| Compound | Symmetry | Theory | Result |
|---|---|---|---|
| Ru3Ga2B2 | Cmmm | optB88-vdW | ΔHf -0.1 eV per atom |
| TiLi | P4/nmm, No. 129 | r²SCAN | volume per atom 19 Å3/atom |